crystal, symmetry, system, functional, remark, result
Cu, Fm-3m, "Mo-Ti pair (Mo on Cu's site and Ti on Cu's site), 108-site supercell, 3.60 Å apart, on lattice sites 3.57 Å apart, sharing 4 host neighbours", RPBE on rescaled r2SCAN geometries, "the same calculation in r2SCAN missed its lab check on indium's pairs in Cu and Ag; the interaction reaches far, so further shells and periodic images may matter", binding energy (positive if they attract) 0.143 eV
(111) face of bare silver, -, "ordered monolayer of the thiol C6HF5S (R-SH → RS* + ½ H2, R = pentafluorophenyl), 3.97 molecules per nm², 2 per cell", optB88-vdW on rev-vdW-DF2 geometries, not checked against measurements; without the metal adatoms that real thiolates bind, "reaction energy per molecule (from the uncoated surface and the gas, negative if favourable) -1.14 eV"
the reaction Ru(hfac)2(CO)2* → Ru(CF3C(O)CC(CF3)O)(hfac)(CO)2* + H* on Ru(0001) precovered with 0.6 hfac per nm², -, "1.59 nm² cell, hfac: hexafluoroacetylacetonate", RPBE//rev-vdW-DF2, "an adsorbed state may be short-lived; the reactant is unbound in this method, so this means little", activation barrier from the adsorbed reactant 1.06 eV
(101) surface of α-cristobalite SiO2 with 4.9 Q³ silanols/nm², -, "band of the antisymmetric C-H stretch of CH3 bonded to N (the lower in wavenumber of 2 such; 6 modes per cell) at the reacting site after the step O-H* + HfCp(NMe2)3 → O-Hf(NMe2)3* + CpH, 1.6 nm² cell", rev-vdW-DF2, the product may have lower forms, mean length of the stretching bonds 1.110 Å
GaN, -, "zinc–indium complex (Zn_Ga–In_Ga), charge 0, spin 1/2, about Cs symmetry, nucleus: Ga with 4 N at 1.94 to 1.96 Å, 1.94 Å from the atom with the most spin", HSE06, the isotropic part lacks core polarization, isotropic ⁶⁹Ga hyperfine coupling a -71.5 MHz; axial ⁶⁹Ga hyperfine coupling b (A∥ = a + 2b) -0.85 MHz
a free-standing (100) film of 6 cation layers cut from antipolar orthorhombic (Pbca) HfO2, -, "indexed on a 10.0 × 5.2 × 5.0 Å cell, with 2 HCl taken up on each face per 26 Å² cell", r2SCAN+rVV10, not checked against measurements; the bare film is only metastable, "energy change from the bare film (per HCl taken up, negative if favorable) -2.104 eV"
NiSi, "Pnma, No. 62", "Ga_Si–O_Ni pair with O off-center, MnP type structure, 96-site supercell, 4.47 Å apart, on lattice sites 3.75 Å apart, sharing no host neighbours, O beside 3 Si", PBEsol on rescaled r2SCAN geometries, not checked against measurements; may include binding to the vacancy beside O, binding energy (positive if they attract) 0.024 eV
reactant complex of the gas-phase abstraction Ru(PhEt)(chd) + F → Ru(cyclo[C(CHCH3)CHCHCHCHCH])(chd) + HF, -, "doublet; PhEt: ethylbenzene, chd: 1,3-cyclohexadiene", ωB97X-D3(BJ), -, entropy at 298 K and 1 bar relative to the separated reactants -89.3 J/(mol K); Ru-F distance (additional bond between the two reactants) 1.95 Å; Ru-F Mayer bond order (additional bond between the two reactants) 0.58; total Hirshfeld charge on the first reactant's atoms 0.38 e; net spin population on the first reactant's atoms 0.94
amorphous indium gallium oxide with an atomic In:Ga ratio of 2:1, -, "In atom (bonded to 6 O; to 7 O without the defect; 2.16 Å from the defect) at an O vacancy (charge +2; the missing O was bonded to 2 In and 1 Ga; nearest metals Ga at 2.0 Å, In at 2.2 Å, In at 2.6 Å, In at 3.0 Å and Ga at 3.4 Å)", HSE06 on r2SCAN geometries, "such values missed their lab check, which had only other elements; a learned potential made the glass", quadrupole coupling C_Q of ¹¹⁵In -194 MHz
hafnon (HfSiO4), -, "tin dopant on a hafnium site (Sn_Hf), charge +1, spin 1/2, about C1 symmetry, nucleus: Hf with 8 O at 2.05 to 2.28 Å, 2.12 Å from the atom with the most spin", DD-PBE0 on HSE06 geometries, the isotropic part lacks core polarization, isotropic ¹⁷⁷Hf hyperfine coupling a -17.5 MHz; axial ¹⁷⁷Hf hyperfine coupling b (A∥ = a + 2b) -0.65 MHz
the reaction Al(C2H5)F2* → Al(C2H5)F* + F* on Al-terminated NiAl(100), -, -, optB88-vdW//rev-vdW-DF2, this method puts whole depositions too far uphill, reaction energy (each species adsorbed separately) 0.09 eV
Langmuir–Hinshelwood step Al(CH3)2* + MoO2I2* → Al(CH3)2I* + MoO2I* on Mo(111), -, -, rev-vdW-DF2, this method puts whole depositions too far uphill; a bond is so stretched that an adsorbate may be little more than its pieces; a pose with a barely broken bond is lower, reaction energy (each species adsorbed separately) 0.34 eV